Computed values

1. pristine (100) surface of TiN, reaction [C8H17O3P]H* + Ru(EtCp)2 → [C8H17O3P]Ru(EtCp)* + EtCpH (Ru(EtCp)2 = bis(ethylcyclopentadienyl)ruthenium) at a full inhibitor layer of octylphosphonic acid (bound by OctPO3H2 → PC8H18O3* + ½ H2; 5.0 per nm²), 1.78 nm² supercell, gas pressure 10 Pa: transition-state theory on optB88-vdW//r2SCAN+rVV10 (remark: not checked against measurements; from a constrained structure, not a true saddle; its electronic state is in doubt; the final products' energy is unknown; with estimated vibrations) common logarithm of the net per-site reaction rate in s⁻¹ at 150 °C, competition from other reactions ignored -90.2, common logarithm of the net per-site reaction rate in s⁻¹ at 250 °C, competition from other reactions ignored -73.1, common logarithm of the net per-site reaction rate in s⁻¹ at 350 °C, competition from other reactions ignored -61.5
2. bare Cu(111) surface, reaction Ta(NtBu)(NMe2)3 → Ta(NtBu)(NMe2)2* + NMe2* (Ta(NtBu)(NMe2)3 = (tert-butylimido)tris(dimethylamido)tantalum) at a full inhibitor layer of butanethiol (bound by BuSH → C4H9S* + ½ H2; 6.1 per nm²), less one molecule per cell,, surface cell area 1.48 nm²: rev-vdW-DF2//r2SCAN+rVV10 (remark: not checked against measurements; a product has no bond to the surface, and might desorb; a surface atom is drawn up, over an unknown barrier; includes a rearrangement of the surface; the inhibitors move aside, over an unknown barrier) reaction energy before product desorption, relative to the separated reactants 1.31 eV
3. non-crystalline HfO$_2$ with 6.7 surface OH groups per square nanometer, trichloro(cyclopentadienyl)hafnium adsorbed on a full inhibitor layer of acetylacetone (enol) (bound by Hacac + OH* → C5H7O2* + H2O; 3.3 per nm²), less one molecule per cell,, surface cell area 1.19 nm²: ωB97M-V//r2SCAN+rVV10 (remark: not checked against measurements; one patch of a glass that a learned potential made) energy of molecular adsorption, with negative values meaning bound -0.59 eV
4. methylated a-SiO$_2$ (SiOCH model) with 2.8 Si-CH$_3$ and 1.4 OH per nm², reaction O-H* + CCTBA → O-Co2(CO)6(C6H10·H)* (CCTBA = dicobalt hexacarbonyl tert-butylacetylene), surface cell area 1.45 nm²: r2SCAN+rVV10 (remark: this method missed its lab check on barriers; a lower path may exist; one patch of a glass that a learned potential made; the slab may have a lower form) reaction barrier from the adsorbed state 2.06 eV, E$_{TS}$ − E(separated reactants) 1.30 eV
5. W(110), with half a layer of O in threefold hollows (2×1), reaction MoO2Cl2 → MoOCl2* + O*, 1.13 nm² cell, gas at 10 Pa: transition-state theory on optB88-vdW//r2SCAN+rVV10 (remark: r2SCAN+rVV10 missed its lab check on sticking probabilities; a bond of the adsorbed molecule is much longer than in the gas; a higher saddle may lie on the way; a structure isn't fully relaxed; the path was followed in a higher electronic state; with estimated vibrations) log10 k$_{fwd}$ (k$_{fwd}$ in s⁻¹, adsorbed reactant) at 250 °C 11.5
6. bare Ru(0001) surface, reaction C4H7O2* + H2 → nPrCOOH + H* at a full inhibitor layer of butanoic acid (bound by nPrCOOH → C4H7O2* + ½ H2; 6.3 per nm²), 1.57 nm² supercell, gas pressure 10 Pa: transition-state theory on optB88-vdW//r2SCAN+rVV10 (remark: r2SCAN+rVV10 missed its lab check on layers' densities and losses) k$_B$ T² d ln k/dT for the reaction from the adsorbed state at 250 °C 0.86 eV, log10 k$_{fwd}$ (k$_{fwd}$ in s⁻¹, adsorbed reactant) at 250 °C 4.6, log10(k$_{rev}$/s⁻¹) at 250 °C 11.1, Arrhenius activation energy for desorption of the gaseous product at 250 °C 1.17 eV, log10 of the desorption rate constant of the gaseous product in s⁻¹ at 250 °C 9.1, log10 of the reaction probability at 250 °C -11.0
7. amorphous Si3N4 with 4.3 NH2 and 4.3 NH per nm², reaction N-H* + MoCp2H2 → N-MoH(C5H5)2* + H2 (MoCp2H2 = bis(cyclopentadienyl)dihydridomolybdenum) at a full inhibitor layer of acetic acid (bound by AcOH + NH2* → C2H3O2* + NH3; 4.3 per nm²), less one molecule per cell,, 1.16 nm² cell: ωB97M-V//r2SCAN+rVV10 (remark: not checked against measurements; a structure isn't fully relaxed; from a constrained structure, not a true saddle; its edge-sharing tetrahedra may be unusually reactive; one patch of a glass that a learned potential made; the slab has a lower form) E$_{TS}$ − E(separated reactants) 2.67 eV, reaction barrier from the adsorbed state 3.68 eV, TS energy on the inhibited surface relative to that on the uninhibited surface, each at its best site 0.64 eV